First-principles data

A Cl atom (bonded to Ta) of intact adsorbed TaCl5 on hydroxylated monoclinic ZrO2(-111), with 4.5 bridging OH per nm² (coverage 0.75 per nm²) was studied in r2SCAN ΔSCF on r2SCAN+rVV10 geometries (remark: not checked against measurements; a bond of the surface opens), where its Cl 2p3/2 CLS relative to gas-phase TaCl5 (Cl bonded to Ta, averaged over 5 atoms) equals -3.07 eV, its initial-state contribution to the Cl 2p3/2 core-level shift relative to Cl bonded to Ta in gaseous TaCl5, a mean over 5 such atoms equals -2.05 eV and its final-state part of the Cl 2p3/2 XPS binding-energy shift relative to Cl bonded to Ta in isolated TaCl5, mean over 5 such atoms equals -1.02 eV.

Within PBEsol ΔSCF on HSE06 geometries, a Si atom (bonded to 3 O at 1.60 to 1.62 Å and 1 Si at 2.37 Å; 1.3 Å from the defect's centre; 4.1 Å into the amorphous SiO2 from the interface) at an O vacancy (charge 0; 3.1 Å into the amorphous SiO2 from the interface) in a stack of amorphous Al2O3 on an amorphous SiO2 substrate (remark: atoms' shifts narrowly missed their lab check; one small model of the interface; the frozen core made Si's shifts 12% too large in test molecules) is found to have an E_B − ⟨E_B⟩ for Si 2p (average taken inside the amorphous SiO2 without the defect) of -0.63 eV, a Si 2p initial-state shift with respect to the average binding energy in the interior of the amorphous SiO2 without the defect of -0.13 eV and a final-state term in ΔE_B(Si 2p), taking the interior mean of the defect-free amorphous SiO2 as zero of -0.50 eV.

W on Al's site in rhombohedral LaAlO3 in R-3c was studied in DD-RSH-CAM, where its highest stable charge q equals 3 e.

Within r2SCAN meta-GGA, a Ga atom (bonded to 5 O; 3.68 Å from the defect) at an O vacancy holding one H (charge +1; as H on metal; the missing O was bonded to 1 In, 2 Ga and 1 Zn; nearest metals Ga at 2.0 Å, Zn at 2.1 Å, In at 2.3 Å, Ga at 2.4 Å and Ga at 3.4 Å) in a-InGaZnO (In:Ga:Zn = 2:3:1) (remark: not checked against measurements; a learned potential made the glass; includes a lasting rearrangement of the glass; without the cell's charged background, about 0.2 eV higher per unit of positive charge; with the core hole its sign may differ) is found to have an initial-state contribution to the Ga 1s binding energy shift from the average over Ga atoms in the defect-free film of -0.14 eV and a change in the atom's initial-state Ga 1s binding energy on introducing the defect of 0.17 eV.

An O atom (bonded to 1 In and 2 Ga; 3.23 Å from the defect) (the lower in shift of 2 such) at an O vacancy (charge 0; the missing O was bonded to 3 Ga; nearest metals Ga at 1.5 Å, Ga at 1.6 Å, Ga at 2.6 Å, In at 3.1 Å and Ga at 3.4 Å) in a-In-Ga-O (cation ratio In:Ga = 1:2) was studied in r2SCAN meta-GGA (remark: not checked against measurements; a learned potential made the glass; with the core hole its sign may differ), where its initial-state contribution to the O 1s binding energy shift from the average over O atoms in the defect-free film equals -0.24 eV and its change in the atom's initial-state O 1s binding energy on introducing the defect equals -0.29 eV.

Within optB88-vdW//rev-vdW-DF2, the reaction AlH3(N(CH3)3)* → AlH2(N(CH3)3)* + H* on Al-terminated Al3Ta(110) precovered with 7.2 Br per nm² (1.4 nm² cell) (remark: the same calculation in rev-vdW-DF2 missed its lab check on clean surfaces' barriers; the layer has a lower arrangement that the search missed; the surface itself rearranges; may include a further rebuilding of the surface) is found to have an E_TS relative to the gas-phase reactant of -0.24 eV.

The reaction Si-CH3 + CH3OH → Si-OCH3 + CH4 of one molecule with one Si-CH3 bond in hydrogenated amorphous silicon carbide (SiC:H) with 42% H (modelled as Si40C44H60) (at one 1.86 Å bond picked as typical, with the attacked Si bonded to 4 C, and the leaving C to 3 H and 1 Si at angles of 107°, 113° and 114° to the bond, in the product) was studied in r2SCAN+rVV10 (remark: the glass is a bond-switching model), where its Si···O separation of the attacked centre and the guest molecule's O equals 1.64 Å.

the reaction Ni(EtCp)* + H* → Ni* + EtCpH* on Ni/Si-terminated NiSi(010) (axes b < a < c) (EtCpH: 1-ethylcyclopentadiene) was studied in rev-vdW-DF2 (remark: this method missed its lab check; the surface itself rearranges; only an estimate, as no saddle converged), where its activation energy relative to the separately adsorbed reactants equals 2.10 eV.

The band of the twist of GeH2 bonded to two Si (mixed with the wag of GeH2 bonded to two Si; one mode per cell) at the reacting site before the step H* + H* → H2(g) (with one atom from each of two neighbouring top atoms that aren't dimerised (SiH-H and GeH-H); each site atom also has an outer H) on H-covered Si(001)-2×1 (2.4 nm² cell) was studied in r2SCAN+rVV10 (remark: not checked against measurements), where its IR band intensity per simulation cell (electric field along the surface normal) equals 0.0 km/mol.

A substitutional tungsten impurity at the hafnium site adjacent to a hydrogen interstitial (W_Hf–H_i) in HfZrO4 (HZO) in Pc, no. 7 (polar orthorhombic phase, Hf and Zr in alternate (001) planes, charge -1, spin 1, about C1 symmetry, nucleus: Zr with 7 O at 2.04 to 2.26 Å, 3.41 Å from the atom with the most spin) was studied in PBEsol on HSE06 geometries (remark: hardly checked against measurements for such a metal; the isotropic part lacks core polarization), where its Zr-91 spin-dipolar hyperfine constant A_dip (A∥ = A_iso + 2A_dip) equals -0.43 MHz.

The reaction N-SiH2(SiH3)* + NH3 → N-SiH2(NH2)* + SiH4 (co-reactant's ligand exchange; following N-H* + Si3H8 → N-SiH2(SiH3)* + SiH4; the grafted Si is bonded to one NH of the surface) on β-Si3N4(0001) with 6.0 NH2 and 6.0 NH per nm² (1.50 nm² cell) was studied in RPBE//r2SCAN+rVV10 (remark: not checked against measurements), where its adsorption energy prior to reaction (negative values indicate binding) equals 0.14 eV, its reaction energy from separated reactants to separated products equals -0.37 eV, its reaction energy ΔE_r before product desorption, referenced to the separated reactants equals -0.15 eV and its gaseous product desorption energy equals -0.21 eV.

water attack on cluster-modeled SiGe (Si(GeH3)3-OH) with Si-O bond rupture in aqueous solution (neat H₂O, associative path, 3 added explicit H₂O) was studied in PBE0-D3(BJ)/SMD//B3LYP-D4 (remark: this method missed its lab check; in ωB97M-V/SMD it lies below a neighboring minimum, so is no barrier from that side; the vibrations don't confirm a saddle), where its activation free energy ΔG‡ from the isolated reactants to TS1 at 25 °C (H transfer with formation of the Si-O bond) equals 78.8 kJ/mol.